[r2SCAN] Mo4FeCo3Si4 in Pm: magnetization M = 0.3 μ_B/atom
[HSE06] Ca₉Lu₂O₁₂ in #12: average volume per atom = 14 Å^3/atom
[r2SCAN+rVV10] Ga2Al2Ge4TeSe3 in P2/m: E_form = -0.5 eV atom⁻¹
[r2SCAN] Li2PtAl2 in I4/mmm, (001) surface: specific surface energy = 0.5 J/m2